First-principles data

InAlP2(110) contacted by IrO2 by r2SCAN with HSE06 band edges (remark: this method failed a lab check: a barrier's change between two contacts on one III–V crystal; this method failed a lab check: a barrier's change between two nitrides or other such compounds on Si or Ge) → electron Schottky barrier 1.75 eV, hole Schottky barrier 0.486 eV
Ta3I7(001) contacted by Cu(110) by r2SCAN+rVV10 with HSE06 band edges (remark: this method failed a lab check: a barrier's change between two metals on one substrate) → electron Schottky barrier 0.523 eV, hole Schottky barrier 0.720 eV
Ru(0001)–tetragonal zirconia-structured ZrO2(101) interface by r2SCAN+rVV10 with HSE06 band edges → electron Schottky barrier 1.78 eV
Fm-3m Au(100) on Pnma LaYO3(100) by r2SCAN+rVV10 with HSE06 band edges (remark: this method failed a lab check: a barrier's change between two metals on one substrate) → electron Schottky barrier 3.62 eV, hole Schottky barrier 2.73 eV
FeAs2(010) contacted by BiTi8O7(010) by r2SCAN+rVV10 with HSE06 band edges (remark: this method failed a lab check: a barrier's change between two metals on one substrate) → electron Schottky barrier 0.378 eV, hole Schottky barrier 0.946 eV
Fm-3m Al(110) on P42/mnm Bi2MgO6(110) by r2SCAN+rVV10 with HSE06 band edges (remark: this method failed a lab check: a barrier's change between two metals on one substrate) → electron Schottky barrier -0.879 eV, hole Schottky barrier 1.95 eV
InGaAs2(001) [zincblende (100)] contacted by TiN(100) by r2SCAN+rVV10 with HSE06 band edges (remark: this method failed a lab check: a barrier's change between two metals on one substrate) → electron Schottky barrier -0.0752 eV, hole Schottky barrier 0.634 eV
AgAlSe2(110) contacted by ScNi2(111) by r2SCAN+rVV10 with HSE06 band edges (remark: this method failed a lab check: a barrier's change between two metals on one substrate) → electron Schottky barrier 0.305 eV, hole Schottky barrier 2.01 eV